DFT results

Task: estimate the DD-r2SCANH result for Sc2InGaO6 [P-3m1].
Answer: theoretical energy gap 4.73 eV

Task: estimate the rev-vdW-DF2 result for BaY [Pmmn].
Answer: theoretical energy gap 0.00 eV

Q: What does PBEsol give for TeO2 [C2]?
A: The theoretical energy gap is 2.73 eV.
Experimentally, TeO2 (α, P41212) has an optical gap of 3.75 eV.

Task: estimate the r2SCAN result for CuS (cupric sulfide) [P6_3mc] (-1.2% biaxial strain in the (0001) plane).
Answer: theoretical energy gap 0.00 eV

Task: estimate the HSE06 result for TaV3Mo4 [Pmmm].
Answer: theoretical energy gap 0.00 eV

Task: estimate the HSE06 result for CsRbLi4Br6 [C2/m] (on the lattice of CsRbLi4Cl6).
Answer: theoretical energy gap 5.89 eV

Q: What does rSCAN give for LaInTe2 [R3m] (-1% uniaxial strain along [11-20])?
A: The theoretical energy gap is 0.76 eV.

Q: What does r2SCAN+D3(BJ) give for Cs3Au3P2 [R-3m] (+1.5% uniaxial strain along [11-20])?
A: The theoretical energy gap is 1.34 eV.